NaCuH2O2 in P-4m2 | PBE | lattice parameter a: 4.314 Å | unit-cell parameter c: 3.318 Å | density: 3.241 g/cm^3 | average nearest-neighbor distance: 1.400 Å
wurtzite CdO in P63mc | PBEsol | lattice parameter a: 3.638 Å | unit-cell parameter c: 5.687 Å | density: 6.544 g/cm^3 | average nearest-neighbor distance: 2.192 Å [experimental value: CdO (rock-salt, Fm-3m): density 8.2 g/cm³]
cubic perovskite PbTiO3 | PBE | lattice parameter a: 3.969 Å | density: 8.050 g/cm^3 | average nearest-neighbor distance: 2.149 Å [experimental value: a = 3.964 Å (cubic perovskite, cubic phase); PbTiO3 (tetragonal, P4mm): density 7.95 g/cm³ (single crystal, 293 K)]
Sr2Sn2O5Te in I422, at 2 gigapascals | r2SCAN | lattice parameter a: 5.857 Å | unit-cell parameter c: 9.532 Å | density: 6.300 g/cm^3 | average nearest-neighbor distance: 2.329 Å
CuSb4AlTe8 in C2/m, -2% [010] uniaxial strain | rev-vdW-DF2 | lattice parameter a: 27.10 Å | lattice parameter b: 4.154 Å | unit-cell parameter c: 7.343 Å | density: 6.452 g/cm^3 | average nearest-neighbor distance: 2.909 Å | shortest Sb–neighbor distance in the first coordination shell: 2.925 Å
CuInO2 in R3m, -0.75% [11-20] uniaxial strain | PBE | lattice parameter a: 3.489 Å | unit-cell parameter c: 16.36 Å | density: 6.122 g/cm^3 | average nearest-neighbor distance: 2.065 Å | shortest In–neighbor distance in the first coordination shell: 2.118 Å | d_max from In to its first coordination shell: 2.141 Å
HfTiIr2Si4 in Pm, at 6 GPa | r2SCAN | lattice parameter a: 4.660 Å | lattice parameter b: 3.823 Å | unit-cell parameter c: 6.396 Å | density: 10.54 g/cm^3 | average nearest-neighbor distance: 2.400 Å | shortest Hf–neighbor distance in the first coordination shell: 2.443 Å
Mg2Cd3Zn3O8 in P3m1 | PBEsol | lattice parameter a: 3.354 Å | unit-cell parameter c: 22.04 Å | density: 5.489 g/cm^3 | average nearest-neighbor distance: 2.004 Å | shortest Zn–neighbor distance in the first coordination shell: 1.948 Å | d_max from Zn to its first coordination shell: 2.021 Å